Compound & Space group & Theory & Result \\
\hline
Li$_2$In$_2$W$_3$TeO$_{16}$ & P2 & r2SCAN & magnetic moment 0.00 μB/atom \\
Zr$_3$S$_4$ & Cmmm & r2SCAN & formation energy -1.81 eV/atom \\